DFT results

Within SOGGA, ordered SnVS₀.₅Se₃.₅ (space group P3m1) (remark: doubtful: it includes the strain energy of another functional's geometry) is found to have a formation energy per atom of -0.34 eV atom⁻¹.

HfZrSnS₃Se₃ (space group Cm) was studied in PET-OMAD-S+D3(BJ) (machine-learned potential), where its formation energy per atom equals -1.13 eV atom⁻¹.

Within optB88-vdW, MoPtGa (space group Cmmm) (remark: doubtful: it includes the strain energy of another functional's geometry) is found to have a formation energy per atom of -0.19 eV atom⁻¹.

Within MACE-MPA-0 (machine-learned potential), RuAl₅ (space group P-3m1) is found to have a formation energy per atom of -0.16 eV atom⁻¹.